{"compound": "Lu3ScSe3O4", "space_group": "Amm2", "system": "on the lattice of Lu3ScS3O4", "method": "r2SCAN+D3(BJ)-ATM", "remark": "doubtful: the k-mesh, or the interpolation on it, may be too coarse", "calculated VBM–CBM gap [eV]": 1.00}
{"compound": "strontium arsenide (Sr3As2)", "space_group": "#164", "system": "constrained to the Sr3P2 lattice", "method": "HSE06", "calculated VBM–CBM gap [eV]": 0.99}
{"compound": "Ga1 In2 Na3 O6", "space_group": "#162", "system": "+2% axial strain along [0001] at fixed cross-section", "method": "evGW0@r2SCAN", "calculated VBM–CBM gap [eV]": 4.08}
{"compound": "PbZn4S3Se2", "space_group": "C2/m", "method": "HISS+SOC", "calculated VBM–CBM gap [eV]": 0.80}